We ran PBEsol + Landauer transport on Zn-doped Σ7 (111) twist grain boundary in fcc Cu (substituting for Cu, 2.58 solute atoms per nm²) (remark: the same calculation in r2SCAN missed its lab check on pure metals' clean boundaries; the solute changed the boundary's structure; may not be converged) and found that its increase in resistance-area product over the clean boundary is -0.001 fΩ m², its specific resistance is 0.105 fΩ m², its mean electron reflection probability is 10.5 % and its Landauer conductance per unit area is 0.9977 ×10¹⁵ S/m².
When Cu at the Σ9 (114)[11̄0] symmetric tilt grain boundary in fcc Ir (substituting for Ir, 3.19 solute atoms per nm²) is calculated with LAK + Landauer transport (remark: the same calculation in r2SCAN missed its lab check on pure metals' clean boundaries; a lower structure may exist; may not be converged), the increase in resistance-area product over the clean boundary is 0.055 fΩ m², the specific resistance is 0.625 fΩ m², the mean electron reflection probability is 55.8 % and the Landauer conductance per unit area is 0.8924 ×10¹⁵ S/m².
We ran PBEsol+SOC + Landauer transport on the N-doped Σ9 (114)[11̄0] symmetric tilt grain boundary in bcc W (interstitial, 2.35 solute atoms per nm²) (remark: the same calculation in r2SCAN missed its lab check on pure metals' clean boundaries; the functionals differ widely on the added resistance; may not be converged) and found that its increase in resistance-area product over the clean boundary is 0.040 fΩ m², its specific resistance is 1.63 fΩ m², its mean electron reflection probability is 56.9 % and its Landauer conductance per unit area is 0.3479 ×10¹⁵ S/m².
We ran PBEsol + Landauer transport on tungsten incorporated on ruthenium sites at the Σ9 symmetric tilt GB (plane (221), rotation axis [11̄0]) in CsCl-type RuAl (1.25 solute atoms per nm²) (remark: the same calculation in r2SCAN missed its lab check on pure metals' clean boundaries; may not be converged) and found that its increase in resistance-area product over the clean boundary is 0.303 fΩ m², its specific resistance is 1.12 fΩ m², its mean electron reflection probability is 60.7 % and its Landauer conductance per unit area is 0.5411 ×10¹⁵ S/m².